Calculated properties

Crystal  Space group  Functional  Formation energy from the elements [eV per atom]
Ni$_{2}$Rh$_{3}$  R$\bar{3}$m  r²SCAN  0.1
NbSnS3Se  Pm  rev-vdW-DF2  -0.7